Calculated properties

Within HSE06 on r2SCAN+rVV10 geometries, 4H-type LaYbO3 (P31c, stress-free) (remark: not checked against measurements; the 4H hexagonal cell is probably only metastable; the 4H hexagonal cell's phonons weren't tested; 4f levels left out) is found to have a calculated energy gap of 5.58 eV.

GaN (wurtzite), Lu content 8.33% of cation sites (zero stress, single Ga44Lu4N48 SQS, homogeneous polarization switching via the nonpolar h-BN-like phase) was studied in HSE06 on r2SCAN+rVV10 geometries, where its calculated energy gap (at the transition state) equals 2.61 eV.

a 4-layer stack of WSe2 in AbA CaC AcA CaC stacking (sites lettered from the bottom, anions in capitals) was studied in r2SCAN+rVV10 (remark: not checked against measurements), where its calculated energy gap equals 1.26 eV.

monoclinic (P21/c) HfO2 with Si on 6.25% of the cation sites, with the dopants filling adjacent cation planes in turn, normal to the polar phase's b axis (stress-free, Hf30Si2O64 cell) was studied in HSE06 on r2SCAN+rVV10 geometries (remark: not checked against measurements), where its calculated energy gap (counting any defect levels) equals 5.83 eV.

Zn-substituted anatase TiO2 with 1 Zn on the Ti sublattice and 1 vacancy on the O sublattice per 16 f.u. (lowest-energy ordering sampled, stress-free Pm structure) was studied in HSE06 on r2SCAN+rVV10 geometries (remark: not checked against measurements), where its calculated energy gap equals 3.73 eV.

Within HSE06 on r2SCAN+rVV10 geometries, polar orthorhombic Hf0.5Zr0.5O2 (space group 29) with cation-site La at 6.25% and compensating O vacancies on 1.56% of the O sublattice (Hf15Zr15La2O63 SQS supercell, one configuration, matched to the polar phase's (001) plane at +2% biaxial strain, own lowest-energy orientation) (remark: not checked against measurements) is found to have a calculated energy gap (counting any defect levels) of 5.04 eV.

Within DFT (PBEsol), polar orthorhombic (Pca21) ZrO2 with Ti on 6.25% of the cation sites (stress-free, one quasi-random Zr30Ti2O64 cell) (remark: not checked against measurements) is found to have a calculated energy gap (counting any defect levels) of 3.03 eV.

Within HSE06 on r2SCAN+rVV10 geometries, wurtzite-structure AlN containing 25 at.% calcium and 25 at.% hafnium relative to total cations (zero stress, single Al24Ca12Hf12N48 SQS, homogeneous polarization switching via the nonpolar h-BN-like phase) is found to have a calculated energy gap (at the transition state) of 2.03 eV.

ZB GaN:Mg,O (8.33% of cations replaced by Mg, 8.33% of anions by O) (zero pressure, one Ga44Mg4N44O4 SQS) was studied in HSE06 on r2SCAN+rVV10 geometries (remark: this method missed its lab check), where its calculated energy gap (counting any defect levels) equals 2.97 eV.

wurtzite-type Al0.75Sc0.25N doped with magnesium on 4.17% of the cation sites and oxygen on 4.17% of the anion sites (zero pressure, one Al34Sc12Mg2N46O2 SQS) was studied in HSE06 hybrid DFT (remark: this method missed its lab check), where its calculated energy gap (counting any defect levels) equals 4.52 eV.

an anatase TiO2 supercell of 8 formula units with 1 Sc substituting for Ti and 1 Cl for O (lowest-energy configuration found, zero stress, space group P1) was studied in HSE06 on r2SCAN+rVV10 geometries (remark: not checked against measurements; functionals give different space groups), where its calculated energy gap equals 3.74 eV.

Within DFT-LDA, tetragonal (P42/nmc) Hf0.5Zr0.5O2 with Ge on 6.25% of the cation sites (clamped to the polar phase's (111) plane at +3% biaxial strain, in its own lowest orientation, one quasi-random Hf15Zr15Ge2O64 cell) (remark: not checked against measurements; the tetragonal cell is distorted, and is tetragonal only on average) is found to have a calculated energy gap (counting any defect levels) of 4.11 eV.

perovskite BaZrO3 with 6 Ca for Ba in 8 formula units (one quasi-random cell, stress-free, space group P42mc) was studied in DD-PBE0 on r2SCAN+rVV10 geometries (remark: not checked against measurements), where its calculated energy gap equals 5.68 eV.

Within HSE06 on r2SCAN+rVV10 geometries, polar orthorhombic (Pca21) HfO2 with Si on 6.25% of the cation sites (stress-free, one quasi-random Hf30Si2O64 cell) (remark: not checked against measurements) is found to have a calculated energy gap (counting any defect levels) of 6.09 eV.

a van der Waals stack of two oppositely oriented HfS2 monolayers in the AbC AcB arrangement (P = 8 GPa along the layer normal, ABC notation starting at the bottom, uppercase for anion sites) was studied in DFT-LDA (remark: not checked against measurements), where its calculated energy gap equals 0.87 eV.

t-phase Hf0.5Zr0.5O2 (P42/nmc) with 6.25% Cd (cation-site basis) and 3.12% compensating O vacancies (O-site basis) (zero pressure, one Hf15Zr15Cd2O62 SQS) was studied in HSE06 on r2SCAN+rVV10 geometries (remark: not checked against measurements; the tetragonal cell is distorted, and is tetragonal only on average), where its calculated energy gap (counting any defect levels) equals 5.20 eV.

monoclinic (P21/c) ZrO2 with Ga on 6.25% of the cation sites and compensating vacancies on 1.56% of the O sites (clamped to the polar phase's (111) plane at +3% biaxial strain, in its own lowest orientation, one quasi-random Zr30Ga2O63 cell) was studied in HSE06 on r2SCAN+rVV10 geometries (remark: not checked against measurements), where its calculated energy gap (counting any defect levels) equals 5.28 eV.

Within HSE06 on r2SCAN+rVV10 geometries, an antiparallel bilayer of SnSe2 on HfSe2 in AbC AcB stacking (sites lettered from the bottom, anions in capitals, strained to a common lattice) (remark: not checked against measurements) is found to have a calculated energy gap of 1.15 eV.

Within DD-PBE0 on r2SCAN+rVV10 geometries, the Ruddlesden–Popper (RP) compound Sr3Ti2O7 ((001) film at +3% biaxial strain, space group Cmc21) (remark: not checked against measurements) is found to have a calculated energy gap of 3.99 eV.

Sc-doped wurtzite AlN with Sc on 16.7% of cation sites, confined to alternate (0001) planes (unstressed, Al40Sc8N48 simulation cell, collective (uniform) polarization switching through a layered hexagonal intermediate structure) was studied in HSE06 on r2SCAN+rVV10 geometries, where its calculated energy gap (at the transition state) equals 3.84 eV.

Within DD-PBE0 on r2SCAN+rVV10 geometries, a perovskite cell of 8 CaTiO3 units with co-substitution of 2 Ca by La and 2 Ti by Al (single quasirandom supercell with P1 symmetry at zero stress) (remark: not checked against measurements) is found to have a calculated energy gap of 3.84 eV.

polar orthorhombic Hf0.5Zr0.5O2 (space group Pca2_1) with 3.12% of the cations replaced by Gd and 1.56% of the anions replaced by F (zero pressure, one Zr16Hf15GdO63F SQS) was studied in r2SCAN meta-GGA (remark: not checked against measurements; 4f levels left out), where its calculated energy gap (counting any defect levels) equals 4.56 eV.

Within HSE06 hybrid DFT, tetragonal (P42/nmc) HfO2 with N on 3.12% of the anion sites and F on 3.12% of the anion sites (σ = 0, Hf32O60N2F2 supercell) (remark: not checked against measurements; the tetragonal cell is distorted, and is tetragonal only on average) is found to have a calculated energy gap (counting any defect levels) of 5.57 eV.

Within r2SCAN meta-GGA, planar-constrained hexagonal h-GaN with 16.7% of the cations replaced by Zn and 16.7% by Si (zero pressure, one Ga32Zn8Si8N48 SQS) (remark: the same calculation in HSE06 missed its lab check) is found to have a calculated energy gap (counting any defect levels) of 1.62 eV.

Within HSE06 on r2SCAN+rVV10 geometries, polar orthorhombic HfO2 (space group 29) with cation-site Al at 6.25% and compensating O vacancies on 1.56% of the O sublattice ((111)-oriented film at -2% biaxial strain, single Hf30Al2O63 special quasirandom structure) (remark: not checked against measurements; the polar phase is strongly distorted) is found to have a calculated energy gap (counting any defect levels) of 5.62 eV.

HfO2 (polar orthorhombic, No. 29) doped with Al and Nb on 3.12% and 3.12% of the cation sites respectively (fully relaxed, one Hf30AlNbO64 SQS, uniform shift-across (SA) switching path through Pbcm, O passing through the cation planes) was studied in HSE06 on r2SCAN+rVV10 geometries, where its calculated energy gap (at the transition state) equals 4.76 eV.

Dy-doped layered hexagonal GaN (33.3% of cation sites, layers held flat) (zero pressure, one Ga32Dy16N48 SQS) was studied in HSE06 on r2SCAN+rVV10 geometries (remark: this method missed its lab check; 4f levels left out), where its calculated energy gap (counting any defect levels) equals 2.18 eV.

Within optB86b-vdW, a bilayer of WSSe (Se-W-S from the bottom) on MoSSe (Se-Mo-S from the bottom) in AbA CaC stacking (anion positions in capital letters, lowest plane first, strained to remove the lattice mismatch) (remark: not checked against measurements) is found to have a calculated energy gap of 0.81 eV.

Within HSE06 on r2SCAN+rVV10 geometries, wurtzite-structure GaN containing 8.33 at.% zinc and 8.33 at.% silicon relative to total cations ((0001)-oriented film at -2% biaxial strain, single Ga40Zn4Si4N48 special quasirandom structure) (remark: this method missed its lab check) is found to have a calculated energy gap (counting any defect levels) of 2.98 eV.

anatase TiO2 co-doped with 1 Mg and 1 W on Ti sites per 8 formula units (most stable of the configurations tested, unstressed P-42m structure) was studied in DD-PBE0 on r2SCAN+rVV10 geometries (remark: not checked against measurements), where its calculated energy gap equals 3.66 eV.

tetragonal (P42/nmc) Hf0.5Zr0.5O2 with Y on 6.25% of the cation sites, compensating vacancies on 1.56% of the O sites and uncompensated vacancies on 3.12% of the O sites (stress-free, one quasi-random Hf15Zr15Y2O61 cell) was studied in DFT-LDA (remark: not checked against measurements), where its calculated energy gap (counting any defect levels) equals 0.95 eV.

Hf0.5Zr0.5O2 with the monoclinic P21/c structure, Mg acceptors on 6.25% of the cation sublattice, O-site vacancies (3.12%) providing charge compensation (Hf15Zr15Mg2O62 SQS supercell, one configuration, matched to the polar phase's (111) plane at +2% biaxial strain, own lowest-energy orientation) was studied in DFT-LDA (remark: not checked against measurements), where its calculated energy gap (counting any defect levels) equals 3.62 eV.